Calculated properties

Crystal & Symmetry & Functional & Volume per atom [Å³ per atom] \\
\hline
Al$_{6}$CuNiRh$_{4}$ & C2/m & DFT-PBEsol & 12.9 \\